{"compound": "NbC", "space_group": "P6̄m2, #187", "system": "on the lattice of NbN", "method": "PW91", "density of states within about 0.2 eV of the Fermi level [states/eV per atom]": 0.702}